DFT results

tetragonal U₂Sb₂BiAs (space group P4̄m2); PET-OMat-S (machine-learned potential); mixing enthalpy with respect to P4/nmm USbBi and P4/nmm USbAs: 10.94 meV/atom